Calculated properties

harmonic transition-state theory on RPBE//rev-vdW-DF2 run on cyclo[CH(SiCl2)CHCHCHCH]* + * → cyclo[CH(SiCl)CHCHCHCH]* + Cl* on Ti5Si3(0001) (Si/Ti-terminated) (remark: the program warned about an electronic state; the path may rise further; only an estimate, as no saddle converged) finished: log10 of the reverse rate constant in s⁻¹ at 300 °C, per site at unit coverages = 5.2
r2SCAN+rVV10 run on shorted metal-ferroelectric-metal structure of Pca2_1 ZrO2(111) with Ru(0001) as top and bottom electrodes, 6 cation planes thick, hcp Ru strained to fit the film, abrupt single-domain model, polarization counted from cubic fluorite, with 1/2 F added for each outermost cation at its top interface, polarized toward the top interface, at the interface that the polarization points away from (remark: not checked against measurements; the film became distorted at an interface) finished: interfacial O–Ru contact density (O in the film, Ru in the electrode) = 10.9 per nm², minimum distance between O in the film and Ru in the electrode = 1.97 angstrom, average O(film)–Ru(electrode) bond length = 2.17 angstrom, interfacial Zr–Ru contact density (Zr in the film, Ru in the electrode) = 30.6 per nm², minimum distance between Zr in the film and Ru in the electrode = 2.97 angstrom, average Zr(film)–Ru(electrode) bond length = 3.42 angstrom
LC-ωPBE-D3(BJ)/SMD//B3LYP-D4 run on oxidation of the Ge–Ge bond in the germanium cluster model GeH2(GeH3)–GeH3 by HO2⁻ in aqueous solution, 2 additional explicit water molecules, 1 M etchant, single-step oxidation (remark: this method missed its lab check) finished: G_rel of the reactant complex (RC) at 25 °C, with the infinitely separated reactants set to zero = 27.1 kJ/mol, Gibbs energy barrier ΔG‡ from separated reactants, Ge-Ge and O-O rupture with 2 Ge-O bonds formed and H transfer, 25 °C = 151.5 kJ/mol, Gibbs free energy change from the separated reactants to the product complex at 25 °C = -315.2 kJ/mol
DFT-r2SCAN run on amorphous 1:3:2 indium-gallium-zinc oxide, O atom (bonded to 1 Ga and 3 Zn; 2.56 Å from the defect) at interstitial H (charge -1; as a hydroxyl; nearest metals Zn at 2.4 Å, Zn at 2.4 Å, Zn at 2.4 Å, Ga at 2.6 Å and In at 2.7 Å) (remark: not checked against measurements; a learned potential made the glass; metals trap two of the electrons, and in HSE06 such forms are almost never as stable as charge +1; includes a lasting rearrangement of the glass; without the cell's charged background, about 0.2 eV higher per unit of positive charge; with the core hole its sign may differ) finished: initial-state O 1s core-level shift (CLS) from the mean O binding energy in the defect-free film = 0.03 eV, initial-state ΔBE(O 1s) vs. the same atom without the defect = -0.34 eV
DFT-r2SCAN run on crystalline InAlP2 (P-4m2) with 6.8×10²⁰ cm⁻³ of Zn impurities at 6.25% Al-site occupancy, long-range-ordered alloy, regularly spaced neutral dopants, constrained to the pristine r2SCAN cell, no SO coupling (remark: the same calculation in HSE06 missed its lab check) finished: calculated doping-induced change in the separation of the host-like conduction and valence band edges = -0.015 eV
DFT-HSE06 run on monoclinic HfO2 (space group No. 14), rhodium dopant on a hafnium site (Rh_Hf), charge +1, spin 1, about C1 symmetry, nucleus: O with 1 Rh at 1.90 Å and 2 Hf at 2.12 Å, 1.9 Å from the atom with the most spin finished: p-orbital spin population in the atom's PAW sphere = 0.079 electrons
DFT-PBEsol run on hexagonal La2O3, palladium at an interstitial site (Pd_i), at the energy minimum of the migration path (remark: a rival form or path lies close; not checked against measurements) finished: relaxation volume at charge +2, Fermi level at the top of the valence band = 20.6 Å3, relaxation volume ΔV_rel of the +2 charge state, Fermi energy at the conduction band edge = 21.3 Å3
HISS run on ZnGaInO4 (space group No. 10), aluminum-vacancy pair (Al_Ga–V_Ga), ordered cations, spin moment of 1 μB in the 0 charge state and 0 μB in the -1 charge state (remark: one charge is never the lowest (negative U); such values missed their lab check) finished: structural relaxation energy of the q = 0 state from the atomic positions of the q = -1 state = 1.60 eV, Huang–Rhys factor S for relaxation in charge state 0 from the geometry of charge state -1 = 48, 1D effective phonon energy ħΩ, charge 0, 0/-1 CCD = 30 meV, structural relaxation energy of the q = -1 state from the atomic positions of the q = 0 state = 1.69 eV, Huang–Rhys factor S for relaxation in charge state -1 from the geometry of charge state 0 = 50, 1D effective phonon energy ħΩ, charge -1, 0/-1 CCD = 31 meV